Calculated properties

r2SCAN+rVV10 with HSE06 band edges gives monolayer SnSe stacked on monolayer GeBi2Te4 (remark: unreliable, as it has next to no gap) a conduction band offset E_c(SnSe) − E_c(GeBi2Te4) of 1.41 eV.
r2SCAN+rVV10 predicts that monolayer α-In2Se3 (tetrahedral In down) on AuAl2(111) has a W_ad (unrelaxed) of 0.464 J/m2, an equilibrium interlayer distance d_eq of 2.65 Å, a contact work function of 4.43 eV and a vacuum level with the sheet relative to that without it of 1.06 eV.
In the lab, ScC (Fm-3m) shows a density of 3.59 g/cm³. r2SCAN gives rock salt ScC a crystallographic density D_x of 3.69 g/cm³, a formation energy with respect to competing phases of 345 meV per atom, an E_coh of 6.07 eV atom⁻¹ and a Fermi-level density of states of 0.68 per eV per atom.
HSE06 with r2SCAN's spin-orbit shift gives monolayer Sb2Te3 stacked on monolayer GaSe a calculated energy gap of GaSe of 2.98 eV and a calculated energy gap of Sb2Te3 of 0.718 eV.